r²SCAN-D4//ωB97X-D3(BJ) gives gaseous GaMe(NMe3) (name: methyl(trimethylamine)gallium) (remark: not checked against measurements) a vertical ionization potential of 6.72 eV and an IE_ad of 6.22 eV. r²SCAN-D4//ωB97X-D3(BJ) predicts that gaseous SiMe3(OEt) (name: ethoxytrimethylsilane) (remark: not checked against measurements) has a vertical ionization potential of 9.13 eV and an IE_ad of 8.80 eV. r²SCAN-D4//ωB97X-D3(BJ) predicts that gaseous InBr3(OMe2) (name: tribromo(dimethyl ether)indium) (remark: not checked against measurements) has a vertical ionization potential of 9.50 eV, an IE_ad of 9.24 eV, an E(neutral) − E(anion) with both at the neutral equilibrium geometry of 0.50 eV, an adiabatic electron affinity (anion is a weakly bound complex of fragments) of 1.80 eV and an anion VDE (anion is a weakly bound complex of fragments) of 3.47 eV. CCSD(T)//ωB97X-D3(BJ) predicts that gaseous ZnMe(NCO) (name: (isocyanato)(methyl)zinc) (remark: not checked against measurements) has a vertical ionization potential of 10.50 eV, an IE_ad of 10.29 eV, an adiabatic EA of 0.22 eV and a negative-ion vertical detachment energy of 1.35 eV. r²SCAN-D4//ωB97X-D3(BJ) predicts that gaseous SiF4 (name: silicon tetrafluoride) (remark: this method's mean absolute error is over its lab check's limit) has a vertical ionization potential of 14.80 eV. CCSD(T)//ωB97X-D3(BJ) gives gaseous AlCl(OMe) (name: chloro(methoxo)aluminium) (remark: not checked against measurements) a vertical ionization potential of 8.58 eV, an IE_ad of 7.31 eV, an E(neutral) − E(anion) with both at the neutral equilibrium geometry of 1.50 eV, an adiabatic EA of 1.97 eV and a negative-ion vertical detachment energy of 2.47 eV. CCSD(T)//ωB97X-D3(BJ) gives gaseous InHI (name: hydridoiodoindium) (remark: not checked against measurements) a vertical ionization potential of 7.84 eV, an IE_ad of 7.04 eV and an adiabatic EA of 2.37 eV. ωB97M-V//ωB97X-D3(BJ) predicts that gaseous SiF2ClBr (name: bromochlorodifluorosilane) has a vertical ionization potential of 11.69 eV and an IE_ad of 11.26 eV. B2GP-PLYP-D3(BJ)//ωB97X-D3(BJ) gives gaseous GaFCl (name: chlorofluorogallium) (remark: not checked against measurements) a vertical ionization potential of 9.78 eV, an IE_ad of 8.61 eV, an E(neutral) − E(anion) with both at the neutral equilibrium geometry of 2.37 eV, an adiabatic EA of 2.95 eV and a negative-ion vertical detachment energy of 3.49 eV. B2GP-PLYP-D3(BJ)//ωB97X-D3(BJ) gives gaseous CF2=CFCH=CH2 (name: 1,1,2-trifluoro-1,3-butadiene) a vertical ionization potential of 9.23 eV, an IE_ad of 8.85 eV and an adiabatic EA of -0.01 eV. r²SCAN-D4//ωB97X-D3(BJ) predicts that gaseous MoCp(CO)3 (name: tricarbonyl(cyclopentadienyl)molybdenum) has a vertical ionization potential of 7.80 eV and an IE_ad of 7.47 eV. PBE0-D3(BJ)//ωB97X-D3(BJ) gives gaseous Mo(acac) (name: (acetylacetonato)molybdenum) (remark: not checked against measurements; a ground state's spin is unsure) a vertical ionization potential of 5.75 eV, an IE_ad of 5.30 eV, an E(neutral) − E(anion) with both at the neutral equilibrium geometry of 0.54 eV, an adiabatic EA of 0.90 eV and a negative-ion vertical detachment energy of 1.00 eV. ωB97M-V//ωB97X-D3(BJ) gives gaseous NbO(NH2) (name: amidooxoniobium) (remark: not checked against measurements) a vertical ionization potential of 7.06 eV and an IE_ad of 6.83 eV. CCSD(T)//ωB97X-D3(BJ) predicts that gaseous As(SH) (name: (sulfanyl)arsenic) (remark: not checked against measurements) has a vertical ionization potential of 8.23 eV, an IE_ad of 8.17 eV, an E(neutral) − E(anion) with both at the neutral equilibrium geometry of 1.23 eV, an adiabatic EA of 1.31 eV and a negative-ion vertical detachment energy of 1.33 eV. PBE0-D3(BJ)//ωB97X-D3(BJ) predicts that gaseous SiMe(NHMe) (name: methyl(methylamido)silicon) (remark: not checked against measurements) has a vertical ionization potential of 8.05 eV and an IE_ad of 7.59 eV. r²SCAN-D4//ωB97X-D3(BJ) gives gaseous Zn(OSiMe3) (name: (trimethylsiloxo)zinc) (remark: not checked against measurements) a vertical ionization potential of 8.50 eV, an adiabatic ionization energy (rearranged cation) of 6.13 eV, an E(neutral) − E(anion) with both at the neutral equilibrium geometry of 1.63 eV, an adiabatic EA of 1.87 eV and a negative-ion vertical detachment energy of 2.28 eV.